Formula; Space group; System; Method; Substitution energy [eV]
orthorhombic zinc metagermanate; Pnma; Mg substitutional on Ge, 1 in 8; PET-OMat-S (machine-learned potential); 0.6
MnAl12; Im-3; Bi substituting for Mn, 1 in 4; PBEsol; 4.8
trigonal HfSn2S2Se4; P3m1; N substitutional on S (next to 3 Hf), 1 in 8; rVV10; 1.5
rock-salt PbSe; Fm-3m; P substituting for Pb, 1 in 16; HSE06; 2.6